Calculated properties

Crystal, Space group, Case, Method, Remark, Result
an O vacancy with added N near the interface of amorphous Al2O3 on bixbyite In2O3(001), -, 7.3 Å into the bixbyite In2O3 from interface 1, TASK, one site in one model; a metastable level in HSE06; the defect moves or rebonds away from this site; includes a wider rearrangement of the stack; an unsure charge correction; the same calculation in HSE06 missed its lab check, +4/+3 thermodynamic transition level with respect to the VBM of bixbyite In2O3 0.49 eV
amorphous In-Ga oxide (In:Ga = 3:1), -, "H atom (neighbours In at 1.92 Å (which has 5 O), In at 2.07 Å (6 O); nearest O at 2.55 and 2.62 Å) at an O vacancy holding two H (charge +2; as one H on metal and a hydroxyl; the missing O was bonded to 3 In and 1 Ga; nearest metals In at 2.1 Å, Ga at 2.2 Å, In at 2.2 Å, In at 2.5 Å and In at 3.4 Å)", DFT-r2SCAN, "such values missed their lab check, which had only other elements; a learned potential made the glass", ²H quadrupolar coupling constant (C_Q) 0.031 MHz; asymmetry parameter η of the electric field gradient tensor 0.70
gaseous Si(OMe)2(OiPr), -, name: isopropoxodimethoxosilicon, binary-encounter-Bethe (BEB) theory on G0W0 levels//ωB97X-D3(BJ), not checked against measurements, total electron-impact ionization cross section at 8 eV 0.0149 Å²; total electron-impact ionization cross section at 10 eV 0.240 Å²; total electron-impact ionization cross section at 12 eV 0.703 Å²; total electron-impact ionization cross section at 15 eV 2.63 Å²; total electron-impact ionization cross section at 20 eV 7.43 Å²; total electron-impact ionization cross section at 30 eV 14.8 Å²
Ga replacing As near the interface between a HfO2 overlayer and GaAs(110), -, "3.1 Å into the GaAs from interface 1, the upper (110) face of GaAs against HfO2, at a site bonded to 4 Ga", DFT-HSE06, one site in one model, "integrated spin density in charge state +2 0.00 μ_B; minimum bond length at the Ga atom (Ga–Ga bond), charge state +2 2.408 Å; intrinsic atomic orbital charge, Ga atom, q = +2 -0.07 e"
reaction Ir(CH2CHCHCH2)(Cp)* + O* → Ir(CH2CHCHCH2)* + cyclo[CH(O)CHCHCHCH]* on Ir(100), -, -, rev-vdW-DF2, "this method missed its lab check; the path may rise further; only an estimate, as no saddle converged", activation energy relative to the separately adsorbed reactants 0.33 eV
monoclinic Ga2O3, -, "(Cl_O + Mg_Ga) complex, charge +1, spin 1/2, on the O site with 3 Ga at a mean 1.91 Å and the Ga site with 6 O at a mean 2.00 Å, about C1 symmetry, nucleus: Mg with 5 O at 1.95 to 2.17 Å and 1 Cl at 2.40 Å, part of the defect, 2.17 Å from the atom with the most spin", PBEsol on HSE06 geometries, "the sign means little, as η is near 1", ²⁵Mg NQCC 6.97 MHz
silicon-germanium bond oxidation by an aqueous etchant of H2O2 plus HF in the SiH(OH)2-GeH3 cluster used to model SiGe, -, "3 further explicit waters, etchant at 1 mol/L, its parts already together, multistep oxidation", ωB97M-V/C-PCM//B3LYP-D4, this method missed its lab check; the change with temperature is unreliable; ωB97M-V's barriers for Ge and SiGe are far above those from measured etch rates, per-bond log10 TST rate (rate in s⁻¹) for 1 M preassociated etchant at T = 80 °C -0.4
zincite (ZnO), -, "point defect N_O, charge +1, 2 unpaired electrons, no free-carrier scattering, 1e20 defects/cm³", HSE06 (partly with r²SCAN force constants) + T-matrix and Boltzmann transport, "the same calculation in r2SCAN missed its lab check on dopants that give free carriers; the defect's scattering is probably a little low; leaves out scattering by the defect's spin or reorientation; from a small supercell, whose images affect the defect strongly", mean defect-induced phonon scattering rate at 1.5 THz 80 ns⁻¹; mean defect-induced phonon scattering rate at 2 THz 81 ns⁻¹; mean defect-induced phonon scattering rate at 3 THz 76 ns⁻¹; mean defect-induced phonon scattering rate at 4 THz 53 ns⁻¹
otherwise clean AlAs(110), -, "reaction Ga(C2H5)2* → GaC2H5* + H* + C2H4(g) (β-hydride elimination; the group's β H atom goes to a surface Al atom that is three or more bonds from its site) at two bonded surface atoms (Al-H and As-Ga(C2H5)2), 1.36 nm² cell", RPBE//r²SCAN+rVV10, not checked against measurements, forward activation energy 1.28 eV; reverse reaction barrier relative to the adsorbed product state 0.64 eV; overall energy barrier including desorption (largest rise from any state to a later one) 1.28 eV
zinc-blende GaP, F-43m, "point defect P_i, net spin 0 μB at charge +1 and 1 μB at charge 0, in a metastable form at charge 0", DFT-HSE06, "other motions may carry the capture; the carrier changes its orbital on the way; such barriers missed their lab check, and real ones can be far lower", Marcus barrier for electron capture in charge state +1 0.02 eV
one H adatom on the clean monoclinic ZrO2(-111) surface, -, -, transition-state theory on rev-vdW-DF2 with r²SCAN+rVV10's prefactor, the same calculation in r2SCAN+rVV10 missed its lab check on barriers; it may desorb before it hops; the saddle lies beneath the surface, "surface-diffusion hop rate per path, second-lowest-barrier direction, 25 °C 1.8e-18 s⁻¹; surface-diffusion hop rate per path, second-lowest-barrier direction, 100 °C 2.7e-12 s⁻¹; surface-diffusion hop rate per path, second-lowest-barrier direction, 250 °C 3e-05 s⁻¹; surface-diffusion hop rate per path, second-lowest-barrier direction, 400 °C 0.23 s⁻¹"
bare Pd(111) surface, -, "surface Pd atom (bonded to 9 Pd, and to C of the adsorbate; 0.1 Å above the adsorbate-free surface's top heavy atom; one of 5 alike) beside reacted W(CO)6 (split into C5O5W (on Pd) and CO (on Pd)), coverage 0.95 per nm²", RPBE ΔSCF on r²SCAN+rVV10 geometries, "its lab check passed, but had no case like this; other products may be lower", "Pd 3d5/2 binding energy (referenced to the Fermi level, calibrated to one measured line) 335.46 eV; ΔBE(Pd 3d5/2) vs. the substrate peak 0.37 eV"
"In-Ga-Zn oxide (amorphous, 1:3:6 metal atomic ratio)", -, "Ga atom (with a share of the trapped electrons; neighbours O at 1.90, 1.92 and 1.96 Å; nearest metal Zn at 2.43 Å; 3.41 Å from the defect) at interstitial H (charge -1; as a hydroxyl; nearest metals Ga at 2.5 Å, Zn at 2.5 Å, In at 3.0 Å, In at 3.0 Å and Ga at 3.0 Å)", r²SCAN ΔSCF, "not checked against measurements; a learned potential made the glass; it may ionize in a larger cell; metals trap two of the electrons, and in HSE06 such forms are almost never as stable as charge +1; without the cell's charged background, about 0.2 eV higher per unit of positive charge", Ga 2p core-level shift (CLS) from the mean Ga binding energy in the pristine film -0.83 eV
"In-Ga-Zn oxide (amorphous, 2:1:3 metal atomic ratio)", -, "24 In atoms, defect-free, quenched sample 6", HSE06 on r²SCAN geometries, "such values missed their lab check, which had only other elements; a learned potential made the glass", average absolute nuclear quadrupole coupling constant C_Q of ¹¹⁵In across all sites 215 MHz; mean absolute ¹¹⁵In C_Q of the 7 InO5 sites 236 MHz; mean absolute ¹¹⁵In C_Q of the 16 InO6 sites 196 MHz
amorphous Ga-Zn-O with Ga:Zn = 5:1, -, "Ga atom (bonded to 5 O; to 4 O without the defect; 3.44 Å from the defect) at interstitial H (charge +1; as a hydroxyl; nearest metals Ga at 2.4 Å, Ga at 2.4 Å, Ga at 2.6 Å, Zn at 2.7 Å and Zn at 3.1 Å)", LAK on r²SCAN geometries, such values missed their lab check; a learned potential made the glass, C_Q (e²qQ/h) of ⁷¹Ga -5.6 MHz
HfB2, P6/mmm, "K diffusion via vacancies, on Hf's site, paired with a vacancy of Hf, rich limits set by the pure elements or spontaneous vacancies, ignoring other compounds", optB86b-vdW on r²SCAN geometries, the same calculation in r2SCAN missed its lab check; may not be converged with the cell's size; diffusion in real samples may be far faster, "activation energy of diffusion with equilibrium vacancies, Hf-rich 10.60 eV; activation energy of diffusion with equilibrium vacancies, B-rich 7.48 eV"
CH3CHOH(ad) on a Mo(110) slab preloaded with 2.3 acac ligands per nm², -, "1.75 nm² cell, acac: acetylacetonate", rev-vdW-DF2, the layer has a lower arrangement that the search missed, net Bader charge of the adsorbate -0.54 e; change in work function due to adsorption -0.23 eV; highest adsorbate normal-mode frequency (harmonic approximation) 3493 cm⁻¹
amorphous Ga-Zn oxide (Ga:Zn = 1:2), -, "O atom (bonded to 3 Ga at 1.85 to 1.89 Å), defect-free, quenched sample 4", HSE06 on r²SCAN geometries, such values missed their lab check; a learned potential made the glass, ¹⁷O NMR quadrupolar coupling parameter C_Q 6.04 MHz
"In-Ga-Zn oxide (amorphous, 1:4:1 metal atomic ratio)", -, "Ga atom (neighbours O at 1.86, 1.87, 1.90, 2.00 and 2.00 Å; nearest metal Zn at 3.09 Å; 4.56 Å from the defect) at an O vacancy holding one H (charge 0; as H on metal; the missing O was bonded to 2 Ga; nearest metals Ga at 1.7 Å, Ga at 2.1 Å, Ga at 2.7 Å, Zn at 2.8 Å and Zn at 3.1 Å)", LAK on r²SCAN geometries, not checked against measurements; a learned potential made the glass; it may ionize in a larger cell; the isotropic part lacks core polarization; this form is never the stable one in HSE06, A_iso(⁶⁹Ga) 40.6 MHz; smallest-magnitude ⁶⁹Ga A-tensor principal value 39.1 MHz; intermediate-magnitude principal component of the gallium-69 hyperfine interaction 39.5 MHz; largest-magnitude principal value of the ⁶⁹Ga hyperfine tensor 43.1 MHz
"Au/Cu(110) (single adatom, 1.5% biaxial tensile strain)", -, -, transition-state theory on PBEsol with r²SCAN+rVV10's prefactor, not checked against measurements, "surface-diffusion hop rate per path, second-lowest-barrier direction, 25 °C 6.3e-09 s⁻¹; surface-diffusion hop rate per path, second-lowest-barrier direction, 100 °C 8.3e-05 s⁻¹; surface-diffusion hop rate per path, second-lowest-barrier direction, 250 °C 4.2 s⁻¹; surface-diffusion hop rate per path, second-lowest-barrier direction, 400 °C 1700 s⁻¹"
interstitial C defect in the near-interface region of a SiO2/4H-SiC(11-20) stack, -, "6.3 Å into the 4H-SiC from interface 2, bonded to 1 C + 2 Si at charge +2, bonded to 1 C + 3 Si at charge -2", DFT-HSE06, one site in one model; this method missed its lab check, vertical -1-to--2 level measured from the valence band maximum of 4H-SiC 3.18 eV; Franck-Condon relaxation energy in charge state -2 after the vertical transition from -1 0.39 eV; vertical -2-to--1 level measured from the valence band maximum of 4H-SiC 2.34 eV; Franck-Condon relaxation energy in charge state -1 after the vertical transition from -2 0.45 eV; mass-weighted displacement ΔQ between charge states -1 and -2 1.1 amu^½ Å
the gas-phase protolysis Ta(NH2)3Cl2 + NH3 → Ta(NH2)4Cl + HCl, -, -, PW6B95-D3(BJ)//ωB97X-D3(BJ), the same calculation in ωB97M-V missed its lab check on activation energies; the saddle lies below the separated products, "ΔH‡ (298 K, singlet path, vs. separated reactants) 44.0 kJ mol⁻¹"
cubic Y2O3, -, "point defect Fe_Y, charge -2, spin 3/2, on the Y site with 6 O at a mean 2.28 Å, about C1 symmetry, nucleus: O with 3 Y at 2.17 to 2.23 Å, 2.84 Å from the atom with the most spin", r²SCAN on HSE06 geometries, in a test radical the isotropic part was over 25% off the all-electron value, ¹⁷O isotropic hyperfine coupling constant -3.13 MHz; electron–nuclear dipolar coupling constant T for ¹⁷O (A∥ = A_iso + 2T) -1.37 MHz
SiH2I adsorbed on the Si-terminated TaSi2(10-12) surface pre-covered by 6.5 I nm⁻², -, 1.53 nm² cell, rev-vdW-DF2, "the surface itself rearranges; the layer rearranges into a higher form than its reference, and a lower one may exist; the search may have missed a lower arrangement of the layer", minimum Si(ads)-Si(surf) bond distance 2.28 Å; shortest Si–Ta bond length between adsorbate and surface 2.94 Å; shortest H–Ta bond length between adsorbate and surface 2.04 Å; longest Si-H bond length in the adsorbate 1.60 Å; silicon–iodine bond length in the adsorbate 2.48 Å